DFT results

| Formula | Space group | System | Theory | Volume [Å³/atom] |
|---|---|---|---|---|
| ZrMoCSi | R3m | - | PBEsol | 14.2 |
| CdMg2O3 | P3m1 | - | SevenNet-l3i5 (machine-learned potential) | 13.8 |
| CdHgZn3S5 | R3m | +1.6% biaxial strain parallel to (0001) | r2SCAN | 22.3 |
| RuCoSi2 | P4/mmm | at 9 gigapascals | MACE-MPA-0 (machine-learned potential) | 11.3 |